Computed values

MACE-MPA-0 (machine-learned potential) run on Sc₅Sb₄S in Immm, No. 71 finished: bulk modulus = 66 GPa
SCAN run on Pb₄Se₃Te in P2₁/m, No. 11, (001) surface, 10.1 Å film finished: electron affinity = 3.85 eV
PBEsol run on In2GaAlAs4 in P3m1, neutral In vacancy (site 2 of 2), 32-atom cell finished: mean outward shift of the defect site's first shell of neighbours = -0.389 Å, largest shift of a host atom = 0.395 Å
PBEsol run on Na₅NpO₆ (sodium neptunium oxide) in C2/m, No. 12, Cl_O defect (site 1 of 2), 1 in 18 finished: lattice constant a = 5.891 Å, lattice constant b = 10.11 Å, lattice constant c = 5.824 Å, mean distance from the doped site to its nearest neighbour = 2.504 Å, change in volume per atom = 4.629 %
TASK run on Ca₂VO₄ (calcium vanadium oxide) in Pbam, No. 55 finished: largest spin moment on one atom = 1.123 μB
r2SCAN run on Ba₂IrO₃ (barium iridium oxide) in Immm, No. 71, (010) surface, 4.0 Å film finished: density of states within about 0.2 eV of the Fermi level = 0.505 states/eV per atom
HSE06+D3 run on ScAgP₂Se₆ in P3̄1c, No. 163, two-dimensional structure, 3 layers (remark: doubtful: the cell may not be fully relaxed) finished: electron affinity = 3.72 eV
HSE03 run on Ta₂W₂MoN₅ (tantalum tungsten molybdenum nitride) in P6̄m2, No. 187 finished: density of states within about 0.4 eV of the Fermi level = 0.324 states/eV per atom
r2SCAN run on intermetallic HfNi₄Au in F4̄3m, No. 216, neutral Au_Ni defect, 24-atom cell, from the pure elements finished: formation energy = 0.74 eV
SevenNet-l3i5 (machine-learned potential) run on Mg₄CdZn₃O₈ (magnesium cadmium zinc oxide) in P3m1, No. 156, neutral Cuᵢ defect, 48-atom cell, from the pure elements finished: formation energy = 1.90 eV
sX-LDA run on B2 PtAl finished: density of states within about 0.4 eV of the Fermi level = 0.248 states/eV per atom
r2SCAN+D3(BJ)-ATM run on Ca₃PdGa₃Ge₂ (calcium palladium gallium germanide) in P31m, No. 157, neutral Ge_Pd defect, 54-atom cell finished: density of states within about 0.4 eV of the Fermi level = 0.240 states/eV per atom